the RPA on formation and cohesion (on PBEsol's orbitals) run on MoO3 [P21/c] finished: RPA energy of formation ΔE_f = -1.85 eV/atom, E_coh (RPA) = 5.25 eV/atom; vs experimental value: MoO3 (orthorhombic, Pnma): formation enthalpy -745 kJ/mol (298 K), cohesive energy 2136 kJ/mol (atomization energy at 0 K)
HSE06 run on Rb2NaLuBr6 [I4/m] finished: calculated bandgap energy = 5.7 eV
PBE against the same mixture run on TlPb2CmTe4 [I4/mmm], compare: mixture finished: PBE energy relative to the mixture of competing phases = 45 meV per atom
r2SCAN run on perovskite LaNiO3 [R-3c] finished: density ρ = 7.24 g/cm³, cohesive energy (E_coh) = 5.91 eV/atom, DOS(E_F) = 0.12 per eV per atom; vs experimental value: density 7.212 g/cm³ (perovskite, from unit-cell volume)